Computed values

Compound, Space group, System, Method, Volume [Å³/atom]
Co3AgAl4, P4/mmm, at 3 GPa, PBEsol, 12.2